Computed values

Task: estimate the r2SCAN result for the (001) surface of Ba3RuO6 (space group C2/m) (ending in half a plane of O over Ba).
Answer: work function 3.44 eV